Pt6CuSn [P4/mmm] was studied in r2SCAN, where its field gradient Vzz (Cu) equals 0.38 ×10²¹ V/m², its field gradient's asymmetry (Cu) equals 0.00, its quadrupole coupling size (Cu) equals 2.03 MHz, its highest NQR line (Cu) equals 1.01 MHz, its field gradient Vzz (Sn) equals 0.71 ×10²¹ V/m² and its field gradient's asymmetry (Sn) equals 0.00.
Within r2SCAN+rVV10, Bi2CrTe6Tl3 [C2/m] is found to have a field gradient Vzz (Bi) of 1.61 ×10²¹ V/m², a field gradient's asymmetry (Bi) of 0.61, a quadrupole coupling size (Bi) of 16.4 MHz, a highest NQR line (Bi) of 2.66 MHz, a field gradient Vzz (Cr) of 0.63 ×10²¹ V/m² and a field gradient's asymmetry (Cr) of 0.07.
Within r2SCAN, BeMgO2 [Pna21] is found to have a field gradient Vzz (Mg) of 0.95 ×10²¹ V/m², a field gradient's asymmetry (Mg) of 0.31, a quadrupole coupling size (Mg) of 4.59 MHz, a highest NQR line (Mg) of 1.35 MHz, a field gradient Vzz (Be) of -0.092 ×10²¹ V/m² and a field gradient's asymmetry (Be) of 0.53.
AsGaSr [Pnma] was studied in r2SCAN+rVV10, where its field gradient Vzz (Sr) equals 4.15 ×10²¹ V/m², its field gradient's asymmetry (Sr) equals 0.02, its quadrupole coupling size (Sr) equals 30.6 MHz, its highest NQR line (Sr) equals 5.10 MHz, its field gradient Vzz (Ga) equals 6.47 ×10²¹ V/m² and its field gradient's asymmetry (Ga) equals 0.42.
Within r2SCAN, CoRh2Ta [P4/mmm] is found to have a field gradient Vzz (Ta) of -1.57 ×10²¹ V/m², a field gradient's asymmetry (Ta) of 0.00, a quadrupole coupling size (Ta) of 121 MHz, a highest NQR line (Ta) of 25.9 MHz, a field gradient Vzz (Co) of -4.23 ×10²¹ V/m² and a field gradient's asymmetry (Co) of 0.00.
Within r2SCAN, Pd14SnTi [P4/mmm] is found to have a field gradient Vzz (Ti) of -1.62 ×10²¹ V/m², a field gradient's asymmetry (Ti) of 0.00, a quadrupole coupling size (Ti) of 9.68 MHz, a highest NQR line (Ti) of 2.07 MHz, a field gradient Vzz (Sn) of -2.04 ×10²¹ V/m² and a field gradient's asymmetry (Sn) of 0.00.
AgGaSc [C2/m] was studied in r2SCAN, where its field gradient Vzz (Sc) equals -1.16 ×10²¹ V/m², its field gradient's asymmetry (Sc) equals 0.53, its quadrupole coupling size (Sc) equals 6.18 MHz, its highest NQR line (Sc) equals 1.29 MHz, its field gradient Vzz (Ag) equals 6.94 ×10²¹ V/m² and its field gradient's asymmetry (Ag) equals 0.34.
Within r2SCAN, Pt2Sb [Cmc21] is found to have a field gradient Vzz (Sb) of 2.44 ×10²¹ V/m², a field gradient's asymmetry (Sb) of 0.93, a quadrupole coupling size (Sb) of 32.1 MHz and a highest NQR line (Sb) of 8.57 MHz.